DFT results

According to r2SCAN, NbV5W6 (Immm, No. 71) has a density of electronic states at εF of 0.79 per eV per atom. According to r2SCAN+rVV10, ZrTe2 (R-3m) has a σ_abs/V for a small spherical nanoparticle in water at λ = 400–700 nm of 18 μm²/μm³ and a σ_abs/V for a small spherical nanoparticle in water at λ = 700–1350 nm of 3.8 μm²/μm³. According to HSE06, Na3LiU2Se6 (C2/m, No. 12) has a calculated minimum direct band gap of 2.26 eV. According to HSE06, RbTlSO4 (Cmcm, No. 63) has a calculated minimum direct band gap of 4.70 eV, a calculated band gap including spin-orbit coupling of 4.41 eV and a calculated minimum vertical band gap in the presence of SOC of 4.41 eV. At the r2SCAN+U level, Cs2Mn(CO3)2 (R-3m, No. 166) shows a formation energy per atom of -1.9 eV atom⁻¹. At the r2SCAN level, Sr2RuSbO6 (P21/c, No. 14) shows a mh* along b of 5.5 m_e, an effective hole mass along a direction tilted 6° from the c axis of 26 m_e and a mh* (6° from a*) of 42 m_e. According to r2SCAN+U, Zn2CrF6 (P21/c) has an average spin moment ms per Cr site including the moments it induces of 4 μB. At the r2SCAN level, Sc6CrRu5 (Cmmm, No. 65) shows a formation energy per atom of -0.5 eV atom⁻¹. According to r2SCAN, La2Pd4Ge3Si (P-4m2, No. 115) has a La 5d projected DOS at the Fermi level (states/eV per La atom) of 0.75, a La 4f projected DOS at the Fermi level (states/eV per La atom) of 0.089, a Pd 4d projected DOS at the Fermi level (states/eV per Pd atom) of 0.30, a Ge 4s projected DOS at the Fermi level (states/eV per Ge atom) of 0.046, a Ge 4p projected DOS at the Fermi level (states/eV per Ge atom) of 0.51 and a Si 3p projected DOS at the Fermi level (states/eV per Si atom) of 0.31. At the r2SCAN level, BaAg2GeS4 (I-42m, No. 121) shows a modulus of the sulfur nuclear quadrupole coupling e²Qq/h of 21.1 MHz and a frequency of the uppermost S NQR line of 11.3 MHz. At the r2SCAN level, Li4SmY3S8 (R-3m) shows an E_hull of 2 meV per atom and a crystallographic density Dx of 3.52 g/cc. According to r2SCAN, CuNiPtS4 (Imma) has a modulus of the nickel nuclear quadrupole coupling e²Qq/h of 7.92 MHz and a frequency of the uppermost Ni NQR line of 3.99 MHz. At the r2SCAN+rVV10 level, Na3BaSr2BiAs2 (Amm2, No. 38) shows a mean Bader atomic volume of sodium of 10.2 Å³, a mean Bader atomic volume of barium of 30.5 Å³, a mean Bader atomic volume of strontium of 22.7 Å³, a mean Bader atomic volume of bismuth of 62.5 Å³ and a mean Bader atomic volume of arsenic of 48.7 Å³. At the r2SCAN level, Cs5PtAu2 (Pbam, No. 55) shows an ωp of 1.62 eV, a root-mean-square Fermi velocity of 2.86 ×10⁵ m/s, a figure of merit ρ0λ of 55.9 ×10⁻¹⁶ Ω m², a minimum plasma energy ħω_p of 1.02 eV, a largest principal value of ωp of 2.35 eV and a best-axis ρλ of 27.6 ×10⁻¹⁶ Ω m². At the r2SCAN+rVV10 level, Ag3SF6 (Cmc21, No. 36) shows an elastic tensor component C44 of 1.5 GPa, an elastic tensor component C55 of 16.8 GPa and an elastic tensor component C66 of 11.5 GPa. At the r2SCAN+rVV10 level, K3CuP2S7 (P21/c, No. 14) shows a mean Bader atomic volume of potassium of 21.4 Å³, a mean Bader atomic volume of copper of 16.8 Å³, a mean Bader atomic volume of phosphorus of 10.3 Å³ and a mean Bader atomic volume of sulfur of 31.1 Å³. According to r2SCAN, Ca3SiP4 (Pnma, No. 62) has a ratio of bulk to shear moduli (K/G) of 1.72, a longitudinal sound velocity of 6.10 km s⁻¹, a transverse acoustic velocity of 3.49 km s⁻¹, a vm of 3.88 km s⁻¹, a T_Debye of 413 K and a minimum lattice thermal conductivity κ_min of 0.93 W m-1 K-1. According to r2SCAN, HfZrCSb (P-3m1) has a width of the hyperbolic region of 0.00 eV and an interband ε2 averaged over 800–2500 nm of 29. According to HSE06, Cd(C2H6OS)2(SCN)2 (P-1) has a calculated minimum direct band gap of 5.21 eV and a calculated band gap including spin-orbit coupling of 5.21 eV. At the r2SCAN level, Ba3CrN3 (P63/m, No. 176) shows an elastic tensor component C11 of 50.4 GPa, an elastic tensor component C12 of 7.9 GPa, an elastic tensor component C13 of 35.6 GPa, an elastic tensor component C33 of 101 GPa and an elastic tensor component C44 of 23.5 GPa. At the r2SCAN+U level, BaEuVO4 (C2, No. 5) shows a nearest-neighbour V–O distance of 1.88 Å, a nearest-neighbour Eu–O distance of 2.52 Å and a nearest-neighbour Ba–O distance of 2.53 Å. According to r2SCAN, La3RuPt (P21/c, No. 14) has a Vzz at the Ru nucleus of -10.5 ×10²¹ V/m², a η of the EFG at Ru of 0.83, a modulus of the ruthenium nuclear quadrupole coupling e²Qq/h of 117 MHz and a frequency of the uppermost Ru NQR line of 31.8 MHz. At the r2SCAN level, LaCoGe (P4/nmm) shows an elastic tensor component C11 of 134 GPa, an elastic tensor component C12 of 20.1 GPa, an elastic tensor component C13 of 40.7 GPa, an elastic tensor component C33 of 91.2 GPa, an elastic tensor component C44 of 21.3 GPa and an elastic tensor component C66 of 62.1 GPa. According to r2SCAN+rVV10, SrAs3 (C2/m, No. 12) has a Sr 4d projected DOS at the Fermi level (states/eV per Sr atom) of 0.027, an As 4s projected DOS at the Fermi level (states/eV per As atom) of 0.006 and an As 4p projected DOS at the Fermi level (states/eV per As atom) of 0.061. At the r2SCAN level, BaZnCm2O5 (I4/mcm, No. 140) shows a calculated band gap including spin-orbit coupling of 2.89 eV. At the r2SCAN level, TiTa2Mn (P4/mmm) shows an elastic tensor component C11 of 366 GPa, an elastic tensor component C12 of 103 GPa, an elastic tensor component C13 of 134 GPa, an elastic tensor component C33 of 253 GPa, an elastic tensor component C44 of 91.4 GPa and an elastic tensor component C66 of 55.6 GPa. According to r2SCAN, Sr2AgSn3 (Cm, No. 8) has a mean Bader atomic volume of strontium of 21.1 Å³, a mean Bader atomic volume of silver of 27.7 Å³ and a mean Bader atomic volume of tin of 34.7 Å³. At the r2SCAN level, LaIr (Cmcm, No. 63) shows a formation energy per atom of -0.7 eV atom⁻¹. According to r2SCAN, NbWMoMn (F-43m) has a free-carrier plasma energy without interband screening of 3.27 eV, a position of the lowest plasmon resonance of 11.07 eV, a Q_LSP (−ε′/ε″) at 633 nm of 0.01, a solar absorptance αs (opaque) of 35 %, a luminous transmittance of a 10 nm thick film of 12 % and an interband ε2 averaged over 800–2500 nm of 58. At the r2SCAN+rVV10 level, RbSrHgBi (F-43m, No. 216) shows a per-atom electron population of the occupied Rb(4p) states of 6.0, a normalized first moment of the occupied Rb 4p projected density of states about the VBM of -11.57 eV, a per-atom electron population of the occupied Hg(5d) states of 10, a normalized first moment of the occupied Hg 5d projected density of states about the VBM of -7.05 eV, a per-atom electron population of the occupied Bi(6s) states of 1.8 and a normalized first moment of the occupied Bi 6s projected density of states about the VBM of -9.44 eV. According to GW (G0W0 from r2SCAN), ZnNi4O5 (C2/m, No. 12) has a calculated VBM–CBM gap of 3.3 eV. At the r2SCAN level, CaAuZn2 (Cmcm, No. 63) shows a formation energy per atom of -0.5 eV atom⁻¹.